Computed values

RPBE//rev-vdW-DF2 run on elementary step SiHOH* + * → SiOH* + H* on Mo(111) (remark: not checked against measurements) finished: reaction energy (each species adsorbed separately) = -0.26 eV